## amorphous SiO2 with 4.1 OH/nm², reaction O-H* + MoO2Cl2 → O-MoO2Cl* + HCl at a full inhibitor layer of ethanol (bound by EtOH + OH* → C2H5O* + H2O; 3.4 per nm²), less one molecule per cell,, 1.45 nm² periodic slab, gas held at 10 Pa
transition-state theory on rev-vdW-DF2//r2SCAN+rVV10 results
remark: not checked against measurements; one patch of a glass that a learned potential made; the slab has a lower form; with estimated vibrations
log₁₀ of the net reaction rate per surface site (s⁻¹) at 250 °C, side reactions ignored: -1.2
log₁₀ of the net reaction rate per surface site (s⁻¹) at 400 °C, side reactions ignored: -1.0
log₁₀ of the net reaction rate per surface site (s⁻¹) at 550 °C, side reactions ignored: -0.9